Simulation summary

According to SevenNet-l3i5 (machine-learned potential), rhombohedral InAlO3 in R-3c has an elastic stiffness c44 of 86.59 GPa, a Poisson's ratio ν_H in the Hill approximation of 0.341, a polycrystalline longitudinal sound velocity of 6.407 km/s, a v_t (polycrystal) of 3.148 km/s and a θ_D^el of 484.4 K. According to DFT-PBEsol, monoclinic SbGaAlN3 in Cc has an avg. NN distance at the Sb site (4 neighbors) of 2.395 Å.